First-principles data

GGA-PBE run on Fe2MnCoB4 in Pm, 2 + 2 superlattice finished: density = 6.962 g/cm³, mean distance to the nearest neighbour = 1.963 Å, lattice constant a = 5.379 Å, lattice constant b = 2.975 Å, lattice constant c = 8.012 Å, β of the conventional cell = 90.23 °
LDA run on Zn₂GeSe₄ in I-42m finished: formation energy = -0.46 eV/atom
PET-OMat-S (machine-learned potential) run on SnAg₄Li₂Ge in P4/mmm, (1,1) superlattice finished: volume = 17.7 Å³/atom
MEAM (force field) run on PtCu in P4/mmm, (1,1) superlattice finished: volume = 13.5 Å³/atom